Simulation summary

[GFN1-xTB (tight binding)] ordered Ge₀.₅Si₂.₅N₄ (I4̄), uniaxial [110] strain of -1.5%: volume = 11 Å³/atom